HSE06-D3(BJ)//r2SCAN+rVV10 predicts that the reaction [C6H6N]* + Hf(OiPr)4 → OiPr* + [C6H6N]Hf(OiPr)3 (Hf(OiPr)4 = tetraisopropoxohafnium) at a full inhibitor layer of aniline (bound by aniline + OH* → C6H6N* + H2O; 4.2 per nm²) on amorphous HfO2 with 6.7 OH per nm² (1.19 nm² cell) (remark: not checked against measurements; one patch of a glass that a learned potential made) has an energy of the adsorbed products relative to the separated reactants of -0.34 eV.

transition-state theory on ωB97M-V//r2SCAN+rVV10 predicts that the reaction PhPO3H2 → C6H6O3P* + H* (by O-H scission, opening one of the surface's Si-O bonds; PhPO3H2 = phenylphosphonic acid) on methylated amorphous SiO2 (a model of SiOCH), with 2.8 Si-CH3 and 1.4 OH per nm² (1.45 nm² cell, gas at 10 Pa) (remark: r2SCAN+rVV10 missed its lab check on sticking probabilities; a lower path may exist; one patch of a glass that a learned potential made; the slab may have a lower form; with estimated vibrations) has a lg(k/s⁻¹) for the reaction starting from the adsorbed state, 250 °C of -4.3.

r2SCAN+rVV10 gives tetrakis(dimethylamido)hafnium adsorbed on a full inhibitor layer of (dimethylamino)dimethyl(octyl)silane (bound by SiMe2(nOct)(NMe2) → SiC11H26N* + CH3*; 1.3 per nm²), less one molecule per cell, on W(110) (clean surface) (simulation cell cross-section 1.48 nm²) a nearest-neighbour distance from the molecule's H to surface W of 2.40 Å, a z(Hf, precursor) − z(top heavy atom, undisturbed layer) of 1.5 Å and a Bader charge of the adsorbate of -0.02 e.

r2SCAN+rVV10 gives the reaction [C4H9S]* + SiH3(NSi2H6) → NSi2H6* + [C4H9S]SiH3 at a full inhibitor layer of butanethiol (bound by BuSH → C4H9S* + ½ H2; 5.6 per nm²), less one molecule per cell, on bare TiN(100) (1.78 nm² cell) (remark: not checked against measurements; a higher saddle may lie on the way; an unconfirmed saddle; other bonds change too; the reference layer relaxed to a lower form) a ΔE‡ relative to the separated reactants of 1.45 eV.